formula, symmetry, system, theory, remark, result
organosilicate glass (SiCOH) with CH2 as a quarter of its bridges (modelled as Si32C16O48H32), -, "reaction Si-C + CH3OH → Si-OCH3 + H-C of one molecule with one Si-C bond, at one 1.86 Å bond picked for a low transition state, with the attacked Si bonded to 3 O and 1 C, and the leaving C to 2 H and 2 Si at angles of 110°, 110° and 112° to the bond", transition-state theory on r2SCAN+rVV10, not checked against measurements; the glass is a bond-switching model; no tunnelling or back reaction, "log10 of the attempt frequency in s⁻¹ at 25 °C, including the zero-point energy factor 14.6; base-10 logarithm of the unimolecular rate constant in s⁻¹ for reaction of the pre-reactive complex at 400 °C 0.2; log₁₀ k_eff (effective rate per bond in s⁻¹, equilibrium with 1 bar gas, 400 °C) -4.6; log10 of the attempt frequency in s⁻¹ at 400 °C, including the zero-point energy factor 13.3; base-10 logarithm of the unimolecular rate constant in s⁻¹ for reaction of the pre-reactive complex at 900 °C 5.4; log₁₀ k_eff (effective rate per bond in s⁻¹, equilibrium with 1 bar gas, 900 °C) -0.5"
corundum (aluminum oxide), -, "vanadium-on-Al substitution, charge +1, spin 1/2, about C1 symmetry, nucleus: O with 1 V at 1.80 Å and 3 Al at 1.91 to 2.07 Å, 1.8 Å from the atom with the most spin", hybrid DFT (HSE06), -, integrated p spin density inside the atomic PAW sphere -0.028 electrons
a parallel bilayer of MoSi2N4 midway between AbBcBbA BcCaCcB and AbBcBbA CaAbAaC stacking, -, "under a vertical pressure of 4 GPa, sites lettered from the bottom, anions in capitals", optB86b-vdW, not checked against measurements, energy (enthalpy) relative to AbBcBbA BcCaCcB stacking 25.35 meV per unit cell; vdW gap d_vdW (atomic plane to atomic plane) 2.790 Å
Mo3Al, Pm-3n, "free-standing 0.42 nm diameter [111] nanowire, 8 atoms per repeat, as Al2Mo6", DFT (r2SCAN), "partly reconstructed from the ideal cut; magnetic here, unlike the bulk, perhaps spuriously; another spin state competes", maximum atomic magnetic moment 0.57 μ_B; lowest signed atom-resolved magnetic moment (positive along the largest moment) -0.35 μ_B; sum of local magnetic moments per 8-atom cell 1.38 μ_B
gas-phase ion-pair formation e⁻ + Zr(MeCp)Me → Zr(MeCp)⁺ + CH3⁻ + e⁻, -, -, CCSD(T)//ωB97X-D3(BJ), not checked against measurements, thermochemical threshold E_th(0 K) 8.45 eV
Co, Fm-3m, "solute In on the (111) surface, unreconstructed, with the B step (close-packed, with a triangular microfacet), on the vicinal (332) surface with terraces 11.3 Å wide, one In per 7.3 Å of step, with In in place of a top-layer Co atom at the step's foot", DFT (PBEsol), converged only to about 0.04 eV, work function change relative to the clean surface 0.01 eV
reaction Ni(CH2CHCH2)Cp(g) + 3 CH3CH(CH3)OH(g) → Ni(s) + 3 CH3C(CH3)O(g) + 8/3 CH3CHCH2(g), -, -, r2SCAN+rVV10//rev-vdW-DF2, "this method missed its lab check, putting depositions too far uphill", reaction energy (electronic) 0.11 eV; Gibbs free energy of reaction at 200 °C and 1 bar partial pressure of each gas -1.85 eV; Gibbs free energy of reaction at 300 °C and 1 bar partial pressure of each gas -2.21 eV; Gibbs free energy of reaction at 400 °C and 1 bar partial pressure of each gas -2.57 eV
ZB gallium arsenide, -, "point defect Sn_As, charge +1, 2 unpaired electrons", DFT (r2SCAN), "rough, as its electronic state depends on the k-points", Sn displacement from the ideal lattice site 0.02 Å
"amorphous mixed oxide of indium, gallium and zinc in the atomic proportions 2:1:3", -, "O atom (bonded to 2 In, 1 Ga and 1 Zn; to 2 In, 1 Ga and 2 Zn without the defect; 3.42 Å from the defect) at interstitial H (charge -1; as H on metal; nearest metals Zn at 1.6 Å, In at 1.9 Å, Zn at 2.4 Å, Zn at 2.5 Å and Ga at 2.9 Å)", DFT (r2SCAN), "not checked against measurements; a learned potential made the glass; usually not the lowest form at this charge; without the cell's charged background, about 0.2 eV higher per unit of positive charge; with the core hole its sign may differ", "initial-state O 1s core-level binding energy shift relative to the O average in the defect-free film -0.15 eV; O 1s binding energy shift in the initial-state approximation, relative to the same atom without the defect -0.36 eV"
Ge4Se3S, P-1, "Bi on S's site, an ordered alloy, with the pure elements as reservoirs", r2SCAN+rVV10 with HSE06 band edges, not checked against measurements, "defect formation energy with E_F halfway between the VBM and CBM 1.79 eV; energetically most favorable charge state, Fermi level halfway between VBM and CBM -1 e"
gaseous LaCl2(OEt), -, name: dichloro(ethoxo)lanthanum, binary-encounter-Bethe (BEB) theory on G0W0 levels//ωB97X-D3(BJ), not checked against measurements, peak total electron-impact ionisation cross-section 20.4 Å²; electron energy at the peak of the ionisation cross section 71 eV
the reactant complex of the gas-phase protolysis W(CH3)5(NH2) + NH3 → W(CH3)4(NH2)2 + CH4, -, singlet, ωB97X-D3(BJ), -, H–C separation for the bond created by the reaction 2.59 Å; H-C Mayer bond order (bond formed by the reaction) 0.00
"hydroxyl-terminated β-Ga2O3(010), 5.8 terminal OH and 5.8 bridging OH per nm²", -, "reaction O-H* + Ti(OiPr)4 → O-Ti(OiPr)3* + iPrOH (first ligand exchange), 1.37 nm² cell", transition-state theory on ωB97M-V//r2SCAN+rVV10, r2SCAN+rVV10 missed its lab check on barriers; crowded by its periodic images; the products lie above the transition state, log10 k_ads→TS (k in s⁻¹) at 100 °C 11.0; log10 k_ads→TS (k in s⁻¹) at 200 °C 11.4; log10 k_ads→TS (k in s⁻¹) at 300 °C 11.7; log10 k_ads→TS (k in s⁻¹) at 400 °C 11.8
Mo (molybdenum), "Im-3m, No. 229", "randomly distributed substitutional Nb on Mo sites, 6.0 per 100 lattice sites, atoms at rest, averaged over directions", PBEsol + Kubo-Greenwood, the extrapolation to zero broadening is over 20% unsure, ρ_0 1.9 μΩ-cm; ρ_res/c (c = defect concentration) 0.32 μΩ cm per % of sites
baddeleyite-type hafnia, -, "(W_Hf + Mg_Hf) complex, charge +1, spin 1/2, about C1 symmetry, nucleus: Hf with 7 O at 2.04 to 2.24 Å, 2.24 Å from the atom with the most spin", r2SCAN on HSE06 geometries, this charge is never the stable one; the isotropic part lacks core polarization, A_iso(¹⁷⁷Hf) -14.7 MHz; ¹⁷⁷Hf anisotropic hyperfine parameter b (A∥ = a + 2b) -0.61 MHz
gas-phase silylation reaction VCl4 + Si2Cl6 → V(SiCl3)Cl3 + SiCl4, -, -, ωB97M-V//ωB97X-D3(BJ), not checked against measurements, activation enthalpy ΔH‡ at 298 K for the doublet pathway from isolated reactants 219.3 kJ/mol
3C-silicon carbide, -, "point defect Cl_C, net spin 0 μB at charge +3 and 1 μB at charge +2", hybrid DFT (HSE06), "such barriers missed their lab check, and real ones can be far lower", "Marcus electron-capture barrier, q = +3 0.84 eV"
otherwise hydrogen-terminated Si(001)-2×1 surface, -, "reaction Sb(CH3)3(g) → Sb(CH3)2* + CH3* (dissociative adsorption) at the two atoms of one dimer (bare Si and bare Si), 2.36 nm² cell", rev-vdW-DF2//r2SCAN+rVV10, not checked against measurements, energy of adsorption of the unreacted species (exothermic taken as negative) -1.36 eV; E_rxn of the product vs. separated reactants -2.86 eV
dissociation of adsorbed cyclo[CH(SiI)CHCHCHCH] into adsorbed Cp and SiI on the Si-terminated HfSi(210) surface (lattice parameters b < c < a), -, -, r2SCAN+rVV10//rev-vdW-DF2, the same calculation in rev-vdW-DF2 missed its lab check; the saddle has no imaginary mode on a rigid slab, transition-state energy relative to the adsorbed reactant 0.57 eV
solid Ca(C14H23)2(thf) (C14H23 has SMILES CC(C)c1cc(C(C)C)c(C(C)C)[cH-]1), -, "molecular crystal, space group C2/c, 2 formula units per primitive cell, hypothetical packing copied from the Sr analogue", PBE0-D4//rev-vdW-DF2, the same calculation in rev-vdW-DF2 missed its lab check on differences between like compounds, heat of sublimation at 298 K 140.4 kJ/mol
substitutional Ge on an Ga site with added H near the amorphous HfO2/amorphous InGaZnO4 interface, -, 2.9 Å into the amorphous InGaZnO4 from interface 1, HISS, one site in one model; shallow levels aren't counted; includes a wider rearrangement of the stack, "q(E_F = E_VBM), a-InGaZnO4 2 e; most stable charge state when E_F lies at the CBM of a-InGaZnO4 0.00 e"
vapor-phase conversion of Ta(CH3)3Cl2 and CF3 into Ta(CH2)(CH3)2Cl2 and CHF3 by an abstraction mechanism, -, -, ωB97X-D3(BJ), -, "q_Hirshfeld(Ta) in product 1 0.65 e; C-H distance (new bond, second product) 1.10 Å; Mayer bond order (MBO) of the newly formed C–H bond in the second product 0.99; C Hirshfeld charge (product 2) 0.21 e"
"thermal ALD of TaSi2 on Si-terminated TaSi2(10-12) from TaH3Cp2, then Si3H8", -, "doses: 10 Pa for 2 s then 100 Pa for 10 s, with 5 s purges", a mean-field microkinetic model on optB88-vdW//rev-vdW-DF2 (worse than guessing on published processes), "this model missed its lab check; the model has no sink for the precursor's carbon, so any that stays limits growth; saturation is unsure, as dense layers rebuild the surface; no growth of TaSi2, with solid SiC favoured; that may be false, as this functional puts deposition too far uphill", net Si atom uptake per ALD cycle at 100 °C 0.00 atoms/nm²; net Ta atom uptake per ALD cycle at 100 °C 0.00 atoms/nm²; net Si atom uptake per ALD cycle at 200 °C 0.00 atoms/nm²; net Ta atom uptake per ALD cycle at 200 °C 0.00 atoms/nm²; net Si atom uptake per ALD cycle at 300 °C 0.00 atoms/nm²; net Ta atom uptake per ALD cycle at 300 °C 0.00 atoms/nm²
"amorphous mixed oxide of indium, gallium and zinc in the atomic proportions 1:3:2", -, "Zn atom (bonded to 4 O and 1 H; to 5 O without the defect; 1.85 Å from the defect) at an O vacancy with one H 3.9 Å away (charge -1; as H on metal; the missing O was bonded to 1 Ga and 3 Zn; the metals nearest to the vacant site are Ga at 1.6 Å, Zn at 1.6 Å, Ga at 2.0 Å, Ga at 3.2 Å and Ga at 3.3 Å)", HSE06 on r2SCAN geometries, "such values missed their lab check; a learned potential made the glass; it may ionize in a larger cell; metals trap two of the electrons, and in HSE06 such forms are almost never as stable as charge +1", C_Q(⁶⁷Zn) -27.9 MHz
amorphous InGaZnO4, -, "reaction In-O + HCl → In-Cl + H-O of one molecule with one In-O bond, at one 2.2 Å bond picked as typical, with the attacked In bonded to 5 O, and the leaving O to 2 Zn and 2 In at angles of 103°, 104° and 105° to the bond, before the molecule comes", r2SCAN+rVV10, a learned potential made the glass, partial charge of the attacked indium from Bader analysis 1.90 e; Bader effective charge of the departing O atom -1.26 e
ZnF2(110), -, "reaction Zn* + 2 F* + CH3CN(g) → Zn vacancy + ZnF2(CH3CN)(g) at a top Zn atom (originally bonded to 5 F), 1.65 nm² cell", r2SCAN+rVV10, not checked against measurements, "overall reaction energy, normalized per atom removed 3.34 eV"
a-InGaZnO (In:Ga:Zn = 5:1:3) with one O atom replaced by F, -, "at an O site originally bonded to Zn at 2.06 Å, In at 2.09 Å, In at 2.12 Å, In at 2.46 Å", DFT (r2SCAN), a learned potential made the glass; not checked against measurements; one site in one model, "Fermi level, counted upwards from the conduction band minimum, at which the ion takes two electrons and parts into a neutral O vacancy and a distant ion (charge +1) 1.13 eV"
C-type yttria, -, "(O_i + H_i) complex, charge -1, C1 symmetry", HSE06 at r2SCAN's lattice, -, H...O separation between the hydrogen of the defect and the closest acceptor it points towards 1.48 Å; d(O–H) at the defect 0.999 Å
otherwise H-covered Ge(001)-2×1, -, "reaction F* + H* → HF(g) (recombinative desorption) at neighbouring atoms of two dimers in one row (Ge-F and Ge-H), 2.56 nm² cell", r2SCAN+rVV10, -, "d(F–H) at the TS (bond formed) 1.19 Å; R(Ge-H) in the transition-state geometry, bond broken 1.87 Å; R(Ge-F) in the transition-state geometry, bond broken 2.05 Å; lower bound on the TS imaginary frequency 965 1/cm"
"amorphous mixed oxide of indium, gallium and zinc in the atomic proportions 2:1:1", -, "O atom (of a hydroxyl; neighbours Ga at 2.12 Å (which has 5 O), In at 2.15 Å (5 O), In at 2.27 Å (6 O); H at 0.975 Å; 0.97 Å from the defect) at interstitial H (charge -1; as a hydroxyl; nearest metals In at 2.4 Å, Ga at 2.5 Å, In at 2.8 Å, In at 2.8 Å and In at 3.2 Å)", HSE06 ΔSCF on r2SCAN geometries, "a learned potential made the glass; it may ionize in a larger cell; metals trap two of the electrons, and in HSE06 such forms are almost never as stable as charge +1; includes a lasting rearrangement of the glass; without the cell's charged background, about 0.2 eV higher per unit of positive charge", ΔBE(O 1s) relative to the O mean in the defect-free film 1.49 eV
"amorphous mixed oxide of indium, gallium and zinc in the atomic proportions 1:4:1", -, "O atom (of a hydroxyl; neighbours Ga at 1.91 Å (which has 4 O), Ga at 1.93 Å (5 O); H at 0.983 Å; 0.98 Å from the defect) at interstitial H (charge +1; as a hydroxyl; nearest metals Ga at 2.4 Å, Ga at 2.4 Å, Ga at 2.8 Å, Zn at 2.9 Å and Ga at 3.0 Å)", HSE06 on r2SCAN geometries, such values missed their lab check; a learned potential made the glass, nuclear quadrupole coupling constant C_Q of ¹⁷O 6.35 MHz; EFG asymmetry parameter η 0.55
surface reaction CoH(PF3)4* + H* ⟶ Co(PF3)4* + H2* over Si-terminated CoSi2(111) with 8.1 nm⁻² of preadsorbed H, -, 1.49 nm² cell, r2SCAN+rVV10//rev-vdW-DF2, the same calculation in rev-vdW-DF2 missed its lab check on clean surfaces' barriers; the layer has a lower arrangement that the search missed; the clean surface's cell may differ in width; the clean surface's value is doubtful; further bonds break past the saddle, "ΔE_a,app (covered − clean), with gas-phase reference states -0.42 eV"